First-principles data

MACE-MPA-0 (machine-learned potential) predicts that SrBaHfSnO6 (space group P4/mmm) (2 + 2 superlattice) has a bulk elastic modulus of 146 GPa.
DFT (PBEsol) predicts that FeMnC2O6 (space group R-3, rhombohedral) (superlattice, 1/1 stacking) (remark: not the ground state) has an atomic volume of 10 Å^3/atom.